Computed values

Ge4SSe3, Te substituting for Se (site 1 of 2) in a sheet, 16.7% Te / GGA-PBEsol / height difference Δz between the highest and lowest atoms: 2.928 Å / mean dopant–neighbour distance over the 5 closest atoms: 2.888 Å / areal strain based on area per atom: 1.531 %
monoclinic Bi₃SbO₂S₄ [Cm, No. 8] / MACE-MPA-0 (machine-learned potential) (remark: doubtful: it relaxed to a cell whose proportions differ from the given one's by over 8%) / bulk modulus K: 33 GPa
orthorhombic Nb₂TiVO₈(100) surface [Cmmm, No. 65], d_slab = 9.9 Å / r²SCAN / net magnetic moment μ: 0.25 μ_B/atom
tetragonal Fe₂Pt₃Ni(101) surface [P4/mmm, No. 123], d_slab = 10.4 Å / EAM (force field) / E_surf: 2.71 J m⁻²
tetragonal NbCoSi(001) surface [P4/nmm, No. 129], d_slab = 12.3 Å / TM / E_surf: 2.86 J m⁻²
orthorhombic Cs₂ZrI₃Cl₃ [Fmm2, No. 42], Te atom occupying a Cl lattice site (site 2 of 2), doped with 8.33% tellurium / GGA-PBEsol / net spin magnetization integrated over the cell: 1.001 Bohr magnetons / largest local magnetic moment (spin contribution): 0.367 Bohr magnetons
orthorhombic Y₂BiSbO₈(010) surface [Cmmm, No. 65], d_slab = 7.2 Å / mTASK / E_vac − E_CBM: 5.34 eV
monoclinic Fe₄Pt₂Pd₃(001) surface [C2/m, No. 12], d_slab = 15.3 Å / HSE / net magnetic moment μ: 1.70 μ_B/atom
tetragonal Mn₃Al₄ [I4/mmm, No. 139], neutral vacant Al site (next to 8 Al and 6 Mn), 35-atom supercell, Al-rich conditions / PET-OMat-S (machine-learned potential) / E_form: 1.72 eV
rhombohedral Hf₃TiAl₈ [R3m, No. 160] / HISS / N(E) within ~0.4 eV of EF: 0.228 states/eV per atom
hexagonal Zr₅Pb₃As [P6₃/mcm, No. 193], neutral vacant Pb site, cell size N_atoms = 36 / DFT-LDA / N(E) within ~0.4 eV of EF: 0.654 states/eV per atom
monoclinic ScIr₂Co [C2/m, No. 12] / r²SCAN / lattice parameter a: 5.621 Å / unit-cell parameter b: 5.620 Å / cell length c: 3.700 Å / crystallographic density Dx: 13.87 g/cm3 / nearest-neighbor distance averaged over all atoms: 2.715 Å / mean bond length at the Sc site for 12-fold coordination: 2.747 Å
ZrPt5As [P4/mmm], Ga substituting for As, 1 in 4 / HSE / ΔE_sub: -1.44 eV
hexagonal MoTe₂ (molybdenum(IV) telluride) [P-6m2, No. 187], 2D sheet, 3L / HISS+SOC (remark: doubtful) / valence band maximum below the vacuum level: 5.05 eV [measured: MoTe2 (P63/mmc): ionisation energy 4.9 eV ((0001) face, photoemission)]
trigonal InAl₃P₂Sb₂(11-20) surface [P3m1, No. 156], d_slab = 4.2 Å / DFT-LDA (remark: doubtful: it includes the strain energy of another functional's geometry) / E_surf: 0.59 J m⁻²
tetragonal BaPd₂Au₄ [I4/mmm, No. 139], neutral vacant Ba site, 28-atom supercell, referenced to the pure elements / GGA-PBEsol (remark: doubtful: two programs disagree under PBEsol) / E_form: 3.85 eV
Sr3BiO6 [R-3], Sn substituting for Bi (site 2 of 2), 1 in 4 / SG4 / N(E) within ~0.4 eV of EF: 0.976 states/eV per atom
rhombohedral SnGe₅Si₈ [R3m, No. 160], neutral vacant Ge site (site 3 of 5), cell size N_atoms = 42 / r²SCAN (remark: doubtful: a label or description may not fit the structure that was computed) / average outward relaxation of the first-neighbor shell around the defect: -0.612 Å
orthorhombic HfTi₃N [Pmn2₁, No. 31], neutral interstitial Hf, cell size N_atoms = 30 / HISS / N(E) within ~0.4 eV of EF: 0.403 states/eV per atom
Ta2Ni3Rh [Amm2] / HSE / N(E) within ~0.4 eV of EF: 0.324 states/eV per atom / highest phonon frequency at q = 0 for the cell used in the calculation: 258.7 cm^-1
Au3TaSe4 [P-43m] / LAK / computed largest energy gap near the Fermi level: 0.691 eV / computed energy gap between occupied and unoccupied states: 0.691 eV
L21 TiPd₂Sn(110) surface, d_slab = 6.8 Å / HSE / N(E) within ~0.2 eV of EF: 0.601 states/eV per atom
SnGe2Si5 [Pmm2] / r²SCAN / lattice parameter a: 3.977 Å / unit-cell parameter b: 3.984 Å / cell length c: 11.30 Å
Nb8Mn [I4/mmm], (100) surface, 9.7 Å film / r²SCAN / N(E) within ~0.2 eV of EF: 1.040 states/eV per atom